W/o-Hf₀.₅Zr₀.₅O₂/W stack in short circuit ((001)-oriented Pca2_1 film, (110)-oriented metal), 8 cation planes thick, ordered alloy, bcc W strained to fit the film, abrupt single-domain model, polarization counted from cubic fluorite, with 1/6 O added for each outermost cation at its top interface, polarized away from the top interface, at the interface that the polarization points toward; r2SCAN+rVV10 (remark: not checked against measurements); areal density of contacts from the film's Hf to the electrode's W 15.1 per nm²; shortest length of contacts from the film's Hf to the electrode's W 2.84 Å; mean length of contacts from the film's Hf to the electrode's W 3.30 Å